MnTcF$_6$ [Fm$\bar{3}$m], ferromagnetic (001) planes stacked antiferromagnetically by WC -> magnetic moment per atom 0.00 μB per atom
PtAlIn [P4/nmm] by r2SCAN -> formation energy -0.78 eV/atom
Ru$_4$Cu [Immm] by LDA -> electronic DOS in a window of about ±0.2 eV centered on the Fermi energy 1.043 states/eV per atom
Cu$_4$Ba$_2$SrCaBi$_4$ [C2/m] by HSE06 -> formation energy -0.69 eV/atom